Computed values

1. C40 CrSi2 in P6222, Pt substituting for Si, 1 in 18: r2SCAN+rVV10 ΔE_sub 1.4 eV
2. 1T-NbS₂, lithium replacing niobium (LiNb), 1 in 9: HSE06+D3(BJ) ΔE_sub 1.6 eV
3. triclinic BiNbO₄: LDA (remark: doubtful: it includes the strain energy of another functional's geometry) formation enthalpy -2.5 eV per atom
4. tetragonal Ba₂NiO₄ (001) surface in #139, 19.3 Å film: HSE06 work function φ 3.9 eV
5. BaZrN2, (100) film, about 10 Å thick, with Pb for the outermost Ba: sX-LDA calculated bandgap 1.9 eV
6. monoclinic PbSnBeSe₃ in #11: HSE06 calculated bandgap 0.5 eV
7. tetragonal Ti₃Ru (110) surface in #123, 6.4 Å film: PBEsol density of states within about 0.2 eV of the Fermi energy 1.117 states/eV per atom
8. trigonal Y₂SSeH₂ (112̄0) surface in #164, 3.8 Å film: HSE06 calculated Eg^dir 2.383 eV
9. trigonal Ba₃Ti₂SnO₉ in #164, neutral oxygen vacancy (VO) (next to 1 Sn and 1 Ti), 30-atom cell: HSE06 calculated widest gap in the density of states around EF 2.523 eV, calculated electronic gap between occupied and empty levels 2.523 eV
10. NbW4Mo in P3m1, neutral W vacancy (next to 3 Mo, 2 Nb and 3 W), 36-atom cell: r2SCAN average outward movement of the atoms coordinating the defect site -0.035 angstrom, maximum atomic displacement in the host lattice 0.077 angstrom
11. tetragonal Hf₂PdAg₃ in #99, neutral antisite silver on the hafnium sublattice (AgHf) (next to 9 Ag and 1 Pd), 24-atom cell, from the pure elements: LDA (remark: doubtful: it includes the strain energy of another functional's geometry) E_form 0.9 eV
12. tetragonal ZrSnO₄ in #88: HSE12 (remark: doubtful: it includes the strain energy of another functional's geometry) enthalpy of mixing ΔH_mix from the P42/nmc end members ZrO₂ and SnO₂ -25.23 meV/atom
13. Sc3Ga4Ge2 in P-62m, (10-10) surface, 5.9 Å film: PET-MAD-S 1.6 (machine-learned potential) specific surface energy 1.0 J m⁻²
14. tetragonal Ba₃Lu₂O₆ in #139: MACE-MPA-0+D3(BJ) (machine-learned potential) lowest optical-branch frequency at the BZ center (negative for an imaginary mode) 50.06 cm⁻¹
15. tetragonal H₆PNO₄ in #122, carbon replacing nitrogen (CN), 1 in 4: HSE06 calculated widest gap in the density of states around EF 5.857 eV, calculated electronic gap between occupied and empty levels 1.074 eV, total magnetic moment per cell 1 μ_B, largest single-site spin moment (m_max) 0.226 μ_B [measured: undoped H6PNO4 (I-42d): optical gap = 6.8 eV (approximate one-photon absorption edge)]
16. tetragonal TaVPt₁₄ in #123, neutral platinum vacancy (Vac_Pt) (site 1 of 5), 32-atom cell: SG4 density of states within about 0.4 eV of the Fermi energy 1.012 states/eV per atom